DFT results

formula; symmetry; case; method; remark; result
AgAuHg2; Pmm2, No. 25; ε_biax = -1.5% in the (001) plane; PBEsol; doubtful; energy relative to the unstrained cell 2.752 meV/atom
β-tin Si; I41/amd; -2.4% uniaxial strain along [110]; PBEsol; -; mean transverse strain 0.503 %
ordered CoGe0.5Si0.5; P2_1, No. 4; under uniaxial strain of +2% in the [100] direction; PBEsol; -; "longest distance from Co to its first shell of neighbours 2.825 Å; mean transverse strain -0.587 %"
ilmenite-type manganese metagermanate; R-3, No. 148; under uniaxial strain of +1% in the [0001] direction; PBE; -; calculated smallest direct gap 1.255 eV